* (100) rock-salt ThP surface: r2SCAN+rVV10 work function 3.0 eV
* Be- and Te-doped GaAs (N_Be = 10^20.7 cm⁻³, N_Te = 10^18.2 cm⁻³, T_growth = 900 °C, anion share = 0.77): HSE (33% exact exchange) defect energies in mass action log10 of the holes per cm³ 20.46, log10 of the solubility per cm³ 19.77, supersaturation 0.411 eV
* (100) YNi4In surface (F-43m), without spin polarization: DFT (r2SCAN) surface energy 1.7 J/m2
* (001) tetragonal PbTiO3 surface (P4mm): r2SCAN+rVV10 surface energy 0.9 J/m2
* H2N-Si-Si-OH dimer structure: DFT (PBE) strain and crowding energy 0.07 eV per dimer, ionisation energy 3.98 eV
* ThRh2B2C (I4/mmm): DFT (r2SCAN) net magnetic moment 0.0 μB/atom
* K2CdSiO4 (I-4): DD-r2SCANH with spin-orbit coupling excess of the least direct gap over the band gap by DD-r2SCANH 0.44 eV
* Re6Te3Se8 (P1): r2SCAN+rVV10 theoretical band gap 0.4 eV